compound & system & functional & remark & A$_{iso}$(¹⁷⁷Hf) [MHz] & axial part (A∥ − A$_{iso}$)/2 of the ¹⁷⁷Hf hyperfine tensor [MHz] \\
\hline
m-hafnia & $\mathrm{Co_{Hf}}$, charge +1, spin 1, about C1 symmetry, nucleus: Hf with 7 O at 2.03 to 2.24 Å, 3.11 Å from the atom with the most spin & r2SCAN on HSE06 geometries & hardly checked against measurements for such a metal; a lower, rearranged state exists; the ground state is unsure; the isotropic part lacks core polarization & 3.58 & 0.51 \\